DFT results

alpha-B (space group R-3m, no. 166); PBEsol; unit cell dimension a: 4.873 Å; length of lattice vector c: 12.49 Å [experimental value: a = 4.91, c = 12.57 Å (α-rhombohedral)]
K2GeF6 (space group P-3m1), neutral O interstitial, 27-atom cell; PBEsol; max. displacement of host atoms: 0.920 Å
Zr3V2C5 (space group C2/m, no. 12), neutral C vacancy defect (Va_C) (next to 1 V and 5 Zr), supercell of 30 atoms; HSE06; density of states within about 0.4 eV of the Fermi energy: 0.273 states/eV per atom
Ti2V2Ir (space group I4/mmm, no. 139); mBEEF (remark: doubtful: it includes the strain energy of another functional's geometry); E_f: -0.47 eV per atom
LiGaMn2O6 (space group R3, no. 146); r2SCAN; E_f: -2.05 eV per atom
CuSnBiSe3 (space group P21/m, no. 11), neutral antisite Cu on the Sn sublattice (Cu_Sn), supercell of 24 atoms; PBEsol (remark: doubtful); net μ_spin per cell: 0.160 μB; largest on-site spin moment: 0.034 μB
BaCuSi (space group P213, no. 198), neutral antisite Cu on the Si sublattice (Cu_Si), supercell of 24 atoms; PBEsol; density of states within about 0.4 eV of the Fermi energy: 0.476 states/eV per atom
IrPd3Ge2Si2 (space group Pm, no. 6); r2SCAN-L; density of states within about 0.4 eV of the Fermi energy: 0.263 states/eV per atom